| crystal | method | remark | activation energy from the adsorbed reactant [eV] | transition-state energy relative to the gas-phase reactant [eV] |
|---|---|---|---|---|
| H2O* → OH* + H* on Al/Ir-terminated IrAl(110) | r2SCAN+rVV10//rev-vdW-DF2 | the same calculation in rev-vdW-DF2 missed its lab check | 0.55 | -0.13 |